Within PBEsol, Cu transport along the Σ7 symmetric tilt grain boundary of fcc Al (boundary plane (321), tilt axis [-111]) (remark: the same calculation in r2SCAN missed its lab check) is found to have a ΔE_seg (reference: most stable solute site in bulk Al, negative = segregation favored) of -0.42 eV.